DFT results

first transition state in the aqueous cleavage of the Ti-N bond of Ti(NH2)3-NHTi(NH2)3 (a cluster model of a nitrogen-rich nitride of Ti) by HO2⁻ (keeping its O-O bond), 3 further explicit waters, etchant at 1 mol/L, a path on which the metal first binds the new group; at this point: Ti-O forms and H transfer
functional: B3LYP-D4/C-PCM
Ti(central)–N(leaving) bond length: 2.142 Å
modulus of the imaginary frequency ω_i: 680 cm-1